{"formula": "CsTaNbS4", "sg": "Cmm2", "xc": "DFT (r2SCAN)", "volume [Å³ per atom]": 24.8}
{"formula": "InTe (indium monotelluride)", "sg": "Fm-3m", "case": "(3 1 1)-oriented surface", "xc": "DFT (PBE)", "surface energy [J/m²]": 0.23}
{"formula": "BaSrScAlPo5", "sg": "Cmc21", "case": "hydrogen interstitial", "xc": "r2SCAN, against HSE06's band edges", "formation energy of interstitial H⁺ at the valence-band top, from H2 gas [eV]": 1.16}
{"formula": "Hf4Ni2C", "sg": "Fd-3m", "xc": "DFT (r2SCAN)", "theoretical band gap [eV]": 0.00}
{"formula": "cation-initiated AlInAs2-on-InAs heterostructure containing Ge–Ge atom pairs, with the substrate under +0% strain", "xc": "PBE", "remark": "positive if it keeps its carrier in the second material", "valence band offset [eV]": 0.360, "conduction band offset [eV]": 0.287}
{"formula": "Sr2Pt2In(1 1 -1) surface", "sg": "C2/c", "xc": "DFT (r2SCAN)", "surface energy [J/m²]": 0.78}
{"formula": "diamond (111) with mixed Cl/F/H termination (1/3 ML each) under +1% strain", "xc": "DFT (PBEsol)", "grafting energy [eV per site]": 0.841}
{"formula": "SiO2: α-quartz with 1 C and 3 N added, and 2 O removed, structure 595f9f", "xc": "PBEsol", "energy from the start [eV]": -4.25}
{"formula": "Sr2CoFeO6", "sg": "P4/mmm", "xc": "r2SCAN+U", "volume [Å³ per atom]": 11.3}
{"formula": "NaBOTe", "sg": "Cmc21", "xc": "hybrid DFT (HSE06)", "theoretical least direct gap [eV]": 2.44}
{"formula": "GaIn3As3P at −1.2% strain", "xc": "HSE with spin-orbit coupling, exact exchange interpolated by composition", "height of the lowest X or L valley [eV]": 0.473}
{"formula": "AcNiAl", "sg": "P-62m", "xc": "DFT (r2SCAN)", "net magnetic moment [μB per atom]": 0.00}